DFT results

The etch step (*O)SiF3 + HF(g) + HF(g) → *OH + HF(g) + SiF4(g) (HF breaking the last Si-O back bond, with a second HF as the proton's relay; once the site has reacted with 2 HF) on a-SiO2 surface at a coverage of 4.1 F nm⁻² (scission of the 1.60 Å bond at the Si with starting bonds Si-F 1.56, 1.57, 1.57 Å and Si-O 1.60 Å, in-plane cell area 1.45 nm²) was studied in rev-vdW-DF2//r2SCAN+rVV10 (remark: not checked against measurements; one patch of a glass that a learned potential made; one site of one small amorphous model; the surface is metastable, as it has a lower form), where its co-adsorption energy of both molecules before reaction (negative if bound) equals -0.98 eV, its reaction energy (from the separated reactants to the separated products) equals -0.10 eV, its reaction energy (from the separated reactants to the adsorbed products, before desorption) equals -0.49 eV and its desorption energy of both gaseous products equals 0.39 eV.